r2SCAN+U gives monoclinic MoBaO4 (P21/c) (temperature: 400) a lattice thermal conductivity in its best direction at 400 K by the Boltzmann equation in r2SCAN+U of 0.82 W/(m K), a mean lattice thermal conductivity with one isotope of each element at 400 K by the Boltzmann equation in r2SCAN+U of 0.72 W/(m K), a share of the heat-carrying phonons' scattering that is by four-phonon collisions at 400 K by the Boltzmann equation in r2SCAN+U of 25.6 %, a free path beyond which half of the heat is carried at 400 K by the Boltzmann equation in r2SCAN+U of 1.4 nm, a lattice thermal conductivity along a at 400 K by the Boltzmann equation in r2SCAN+U of 0.56 W/(m K) and a lattice thermal conductivity along b at 400 K by the Boltzmann equation in r2SCAN+U of 0.82 W/(m K).